| Compound | Space group | System | Theory | Remark | E<sub>surf</sub> [J m-2] |
|---|---|---|---|---|---|
| ZrCu<sub>2</sub>Si<sub>2</sub>(100) surface | I4/mmm | slab thickness = 7.4 Å | SevenNet-0 (machine-learned potential) | - | 1.5 |
| ScAuCuGa(110) surface | F-43m | slab thickness = 8.9 Å | GGA-PBEsol | - | 1.3 |
| post-perovskite CaSnO<sub>3</sub>(110) surface | - | slab thickness = 9.0 Å | HSE | - | 1.5 |
| AgSbS<sub>2</sub>(001) surface | P2/c | slab thickness = 10.8 Å | SCAN | doubtful: it includes the strain energy of another functional's geometry | 0.2 |
| ordered Hg<sub>0.5</sub>Zn<sub>0.5</sub>S(010) surface | Pmc2<sub>1</sub> | slab thickness = 6.9 Å | SevenNet-l3i5 (machine-learned potential) | - | 0.2 |
| Hf<sub>4</sub>VGa<sub>3</sub>(100) surface | I4/mcm | slab thickness = 10.4 Å | SevenNet-0 (machine-learned potential) | - | 1.8 |
| CaMg<sub>5</sub>Pt<sub>6</sub>(010) surface | Cmmm | slab thickness = 6.4 Å | GGA-PBEsol | - | 1.6 |
| ScAuZnIn | F-43m | (110) surface, 9.4 Å film | GGA-PBEsol | - | 1.0 |
| Ti<sub>6</sub>Pb<sub>2</sub>O(10-10) surface | P-3m1 | slab thickness = 20.6 Å | r²SCAN+rVV10 | - | 1.6 |
| Ba<sub>2</sub>TiS<sub>3</sub>Se(010) surface | Immm | slab thickness = 7.3 Å | GGA-PBEsol | - | 0.5 |
| PbSnTe2 | R-3m | (11-20) surface, 6.7 Å film | r²SCAN | - | 0.5 |
| HfV2B6 | P6/mmm | (10-10) surface, 4.6 Å film | SevenNet-l3i5 (machine-learned potential) | - | 3.2 |
| CsZnInCl<sub>6</sub>(11-20) surface | P312 | slab thickness = 6.5 Å | r²SCAN | - | 0.1 |
| LaIrSb(10-10) surface | P-62m | slab thickness = 19.4 Å | GGA-PBEsol | - | 1.0 |
| Sc<sub>4</sub>Pt<sub>3</sub>Ga(11-20) surface | R-3m | slab thickness = 9.3 Å | GGA-PBEsol | - | 1.3 |
| In<sub>2</sub>AlF<sub>6</sub>(010) surface | C2/m | slab thickness = 14.5 Å | SG4 | doubtful: it includes the strain energy of another functional's geometry | 0.2 |
| Rh4Pt5Zn | P4/mmm | (110) surface, 5.8 Å film | HSE | doubtful: it includes the strain energy of another functional's geometry | 2.2 |
| Na<sub>3</sub>CrO<sub>4</sub>(100) surface | I-42m | slab thickness = 12.5 Å | PET-OMat-S (machine-learned potential) | - | 0.7 |
| Ta<sub>3</sub>W<sub>2</sub>Mo(11-20) surface | P3m1 | slab thickness = 6.8 Å | r²SCAN+SOC | doubtful: it includes the strain energy of another functional's geometry | 3.0 |
| Y<sub>5</sub>PtTe<sub>4</sub>(110) surface | I4/mmm | slab thickness = 11.9 Å | r²SCAN+D3(BJ) | - | 0.7 |
| Zr<sub>3</sub>Pt<sub>3</sub>ZnAl<sub>2</sub>(010) surface | Amm2 | slab thickness = 18.3 Å | r²SCAN+SOC | doubtful: it includes the strain energy of another functional's geometry | 2.2 |
| TaWN(100) surface | P4/nmm | slab thickness = 9.2 Å | SevenNet-0 (machine-learned potential) | - | 2.7 |
| WIr2Al | P4/mmm | (110) surface, 6.0 Å film | PET-MAD-S 1.6 (machine-learned potential) | - | 3.1 |
| Mg<sub>2</sub>NiO<sub>3</sub>(11-20) surface | P-3m1 | slab thickness = 4.5 Å | r²SCAN | - | 2.5 |
| Tl2HgSiTe4 | I-42m | (001) surface, 14.0 Å film | HISS | doubtful: it includes the strain energy of another functional's geometry | 0.7 |
| LaRhGa(11-20) surface | P6<sub>3</sub>/mmc | slab thickness = 4.4 Å | PET-OMAD-S (machine-learned potential) | - | 1.0 |
| Al<sub>2</sub>SSe<sub>2</sub>(010) surface | Imm2 | slab thickness = 11.3 Å | rMS-RPBEl | doubtful: it includes the strain energy of another functional's geometry | 0.4 |
| FePt<sub>2</sub>(001) surface | I4<sub>1</sub>/amd | slab thickness = 5.7 Å | PET-OMat-S (machine-learned potential) | - | 2.3 |
| Y<sub>2</sub>Pt<sub>3</sub>Cu(10-10) surface | P6<sub>3</sub>/mmc | slab thickness = 14.1 Å | HSE | doubtful: it includes the strain energy of another functional's geometry | 1.7 |
| TaNb<sub>2</sub>Ru<sub>5</sub>(100) surface | Pbam | slab thickness = 5.4 Å | GGA-PBEsol | - | 3.0 |
| Mg2BN2Br | C2/c | (001) surface, 12.2 Å film | HSE | - | 0.5 |
| MgAgZn2 | I-4m2 | (100) surface, 4.1 Å film | PET-OMat-S (machine-learned potential) | - | 0.8 |